DFT results

crystal  space group  case  functional  elastic strain energy [meV per atom]  average in-plane normal stress (+ tensile, − compressive) [GPa]
ordered Sn$_{0.5}$Ge$_{0.25}$Si$_{0.25}$  P3m1, no. 156  +0.75% biaxial strain in the (11-20) plane  PET-OMAD-S (machine-learned potential)  0.823  0.651